Computed values

Task: estimate the B3LYP-D4/C-PCM with no outer waters result for [Ga(C2O4)2(H2O)2]- in aqueous media (octahedral, singlet, ligand bound by 4 carboxyl O; ligand, in any protonation state: oxalate).
Answer: shortest Ga–ligand bond distance among the carboxyl O donors 1.956 Å, maximum Ga–O(carboxyl) bond distance 1.976 Å, shortest gallium–water bond length 2.050 Å and d_max(Ga–OH2) 2.069 Å

Task: estimate the B3LYP-D4/C-PCM with no outer waters result for [Ga(C4H5NO4)(H2O)3]+ in water (octahedral, singlet, ligand bound by 1 amine N and 2 carboxyl O; ligand, in any protonation state: L-aspartate).
Answer: shortest Ga–ligand bond distance among the carboxyl O donors 1.945 Å, maximum Ga–O(carboxyl) bond distance 1.969 Å, Ga–N(amine) distance 2.041 Å, shortest gallium–water bond length 2.027 Å and d_max(Ga–OH2) 2.039 Å

Q: What does B3LYP-D4/C-PCM with no outer waters give for [Ga(C4H4O5)(H2O)3]+ in water (octahedral, singlet, ligand bound by 1 alcohol OH and 2 carboxyl O, protonated at coordinated alcohol O; ligand, in any protonation state: L-malate)?
A: The shortest Ga–ligand bond distance among the carboxyl O donors is 1.931 Å, the maximum Ga–O(carboxyl) bond distance is 1.946 Å, the bond length from Ga to the ligand's alcohol OH is 2.056 Å, the shortest gallium–water bond length is 1.998 Å and the d_max(Ga–OH2) is 2.021 Å.